Q: What does LDA give for the bcc Fe (001) surface (7.1 Å film)?
A: The magnetic moment per atom is 2.55 μ_B/atom.

Q: What does rSCAN give for the stage-1 LiC$_6$ (10$\bar{1}$0) surface (3.7 Å film)?
A: The electronic DOS in a window of about ±0.2 eV centered on the Fermi energy is 0.166 states/eV per atom.

Task: estimate the PBE result for Co5AgPd (P21/m).
Answer: E$_{form}$ 0.19 eV atom⁻¹

Task: estimate the PBEsol result for the O4 Ti1 V1 (100) surface (No. 65) (6.4 Å film).
Answer: mean NN distance 1.820 Å, slab thickness between the outermost nuclei 6.054 Å and minimum atomic pair distance r$_{min}$ 1.728 Å

Q: What does r²SCAN give for a neutral aluminum-site vacancy (V$_\text{Al}$) (site 3 of 3) in Al4 Co1 Cu2 Ir1 (No. 35) (32-atom cell, from the pure elements) (remark: doubtful: it includes the strain energy of another functional's geometry)?
A: The E$_f$ is 2.93 eV.

Q: What does LDA give for a (10$\bar{1}$0) thin film of Ti (about 14 Å thick, with Nb for the outermost Ti)?
A: The electronic DOS in a window of about ±0.2 eV centered on the Fermi energy is 1.281 states/eV per atom and the largest local magnetic moment (spin contribution) is 0.000 Bohr magnetons.

Task: estimate the LDA result for a two-dimensional (2D) nanosheet of S4 Ta1 Zr1 (No. 10) (1 layer).
Answer: vacuum work function 5.49 eV

Q: What does r²SCAN give for a neutral nitrogen interstitial (N$_\text{i}$) in Pd4 Y3 (No. 148) (28-atom cell)?
A: The largest displacement magnitude among host-lattice atoms is 0.196 Å.

Q: What does LDA give for a two-dimensional (2D) nanosheet of 4H-SnS$_2$ (1 layer)?
A: The ionization potential (IP) is 6.92 eV.
As measured, SnS2 (P-3m1) has an ionisation energy of 6.54 eV.

Q: What does PBEsol give for Al4 C5 Zr2 (No. 166)?
A: The cell parameter a is 3.331 Å and the c is 40.83 Å.

Task: estimate the SevenNet-0+D3(BJ) (machine-learned potential) result for a sheet of Bi2InSbS2Te4 (Pm) (1 layer).
Answer: E$_{form}$ -0.26 eV atom⁻¹

Task: estimate the PBEsol+D3 result for a two-dimensional (2D) nanosheet of In2 S1 Se1 (No. 11) (1 layer).
Answer: E$_{vac}$ − E$_{CBM}$ 3.84 eV